First-principles data

Task: estimate the HSE result for B on Si's site next to N on O's site in Si2N2O (Cmc21) (charge -1, spin 1/2, about C1 symmetry, nucleus: B with 4 N at 1.51 to 1.60 Å, part of the defect, 1.51 Å from the atom with the most spin).
Answer: ¹¹B quadrupolar coupling constant C_Q -0.57 MHz, EFG asymmetry (V_xx − V_yy)/V_zz 0.05, net spin within the atom's Voronoi cell -0.010 electrons, s-orbital spin population in the atom's PAW sphere -0.005 electrons and spin-up minus spin-down p occupation in the atom's PAW sphere -0.016 electrons

Task: estimate the r2SCAN on HSE06 geometries result for magnesium on the boron site paired with a nitrogen vacancy in h-boron nitride (P6_3/mmc, #194) (at the measured lattice, charge -1, spin 1/2, about Cs symmetry, nucleus: B with 3 N at 1.43 Å, 2.42 Å from the atom with the most spin).
Answer: ¹¹B quadrupolar coupling constant C_Q 3.64 MHz and net spin within the atom's Voronoi cell 0.044 electrons

Q: What does HSE give for boron on the silicon site paired with zirconium on the silicon site in alpha-quartz silicon dioxide (P3_221, #154) (charge 0, spin 1/2, about C1 symmetry, nucleus: B with 4 O at 1.40 to 1.49 Å, part of the defect, 1.48 Å from the atom with the most spin)?
A: The ¹¹B quadrupolar coupling constant C_Q is 1.04 MHz, the EFG asymmetry (V_xx − V_yy)/V_zz is 0.59, the net spin within the atom's Voronoi cell is -0.015 electrons, the s-orbital spin population in the atom's PAW sphere is -0.005 electrons and the spin-up minus spin-down p occupation in the atom's PAW sphere is -0.011 electrons.